Calculated properties

Within DFT-PBEsol, Ba$_2$VO$_4$ [P2$_1$/c] is found to have a formation energy of -2.78 eV per atom.

Within hybrid DFT (HSE06), InAu$_2$Sb [R-3m] (remark: doubtful: it includes the strain energy of another functional's geometry) is found to have a formation energy of -0.05 eV per atom.

RbK2NbO4 [I-42m] was studied in hybrid DFT (HSE06) (remark: doubtful: it includes the strain energy of another functional's geometry), where its formation energy equals -2.22 eV per atom.

FeCo$_3$B$_4$ [Pm] was studied in r²SCAN+rVV10, where its formation energy equals -0.28 eV per atom.

Within PET-OMAD-S (machine-learned potential), LaHf$_2$Ir$_2$ [I4/mmm] is found to have a formation energy of -0.76 eV per atom.

BaSrGe$_2$N$_4$ [I-4] was studied in AM05, where its formation energy equals -0.68 eV per atom.

CrRh$_2$ [P6$_3$/mmc] was studied in hybrid DFT (HSE06) (remark: doubtful: it includes the strain energy of another functional's geometry), where its formation energy equals 0.26 eV per atom.

Within SOGGA, Ba2Ru7O18 [P-1] (remark: doubtful: it includes the strain energy of another functional's geometry) is found to have a formation energy of -1.38 eV per atom.

Within DFT (LDA), HfTa$_3$C$_2$ [C2/m] (remark: doubtful: it includes the strain energy of another functional's geometry) is found to have a formation energy of -0.61 eV per atom.

Ba2CuSi3 [Fmmm] was studied in r²SCAN+rVV10, where its formation energy equals -0.52 eV per atom.

IrPtPd$_4$Ge$_8$ [P-1] was studied in rMS-RPBEl (remark: doubtful: it includes the strain energy of another functional's geometry), where its formation energy equals -0.39 eV per atom.

Within DFT-PBEsol, Mg$_2$Ge$_2$PAs$_3$ [C2] is found to have a formation energy of -0.24 eV per atom.

Ca$_5$MgTe$_4$S$_2$ [C2/m] was studied in DFT (r2SCAN), where its formation energy equals -1.88 eV per atom.

LiAgAl$_2$Sn$_2$Se$_8$ [Imm2] was studied in DFT-PBEsol, where its formation energy equals -0.61 eV per atom.

Within MACE-MPA-0 (machine-learned potential), YRu$_2$Zn$_2$C [P4/mmm] is found to have a formation energy of -0.29 eV per atom.

Within SevenNet-l3i5 (machine-learned potential), BaSrTiSnO6 [F-43m] is found to have a formation energy of -2.65 eV per atom.

Within DFT (r2SCAN), HfV$_3$Co$_4$Si$_4$ [Pm] is found to have a formation energy of -0.61 eV per atom.

Sc$_4$BiS$_3$ [Pmmm] was studied in vdW-DF-cx (remark: doubtful: it includes the strain energy of another functional's geometry), where its formation energy equals -1.76 eV per atom.

Within DFT (r2SCAN), Ba$_5$SrS$_4$O$_2$ [C2/m] is found to have a formation energy of -2.46 eV per atom.

Within DFT (r2SCAN), Sn$_3$HgMg$_4$S$_6$Te$_2$ [I4mm] is found to have a formation energy of -0.82 eV per atom.

Sc2VC2 [C2/c] was studied in MACE-MPA-0 (machine-learned potential), where its formation energy equals -0.58 eV per atom.

NbMo2Pt [Ama2] was studied in DFT (r2SCAN), where its formation energy equals -0.23 eV per atom.

Within rMS-RPBEl, Tl3CdSb [P21/m] (remark: doubtful: it includes the strain energy of another functional's geometry) is found to have a formation energy of 0.06 eV per atom.

NaLiV$_2$Se$_3$S [C2/m] was studied in DFT-PBEsol, where its formation energy equals -1.00 eV per atom.

HfWSi [Pnma] was studied in DFT-PBEsol, where its formation energy equals -0.67 eV per atom.

A sheet of Pt$_2$S$_3$Se [Cm] (1-layer) was studied in r²SCAN+D3(BJ), where its formation energy equals -0.40 eV per atom.

Within BEEF-vdW, Ti$_2$TaRh$_3$ [P4/mmm] (remark: doubtful: it includes the strain energy of another functional's geometry) is found to have a formation energy of -0.63 eV per atom.

Ba$_2$N$_2$F [C2/c] was studied in PET-MAD-S 1.6 (machine-learned potential), where its formation energy equals -1.74 eV per atom.

MgHfPt$_2$Sb$_2$ [I-42d] was studied in LAK (remark: doubtful: it includes the strain energy of another functional's geometry), where its formation energy equals -0.94 eV per atom.

MnAu$_3$ [I4/mmm] was studied in BEEF-vdW (remark: doubtful: it includes the strain energy of another functional's geometry), where its formation energy equals -0.03 eV per atom.

Within AM05, Be$_4$Sn$_4$P$_4$BiSb$_3$ [P1] (remark: doubtful: it includes the strain energy of another functional's geometry) is found to have a formation energy of -0.03 eV per atom.

Within hybrid DFT (HSE06), BaSr$_2$IrO$_6$ [C2/m] is found to have a formation energy of -2.00 eV per atom.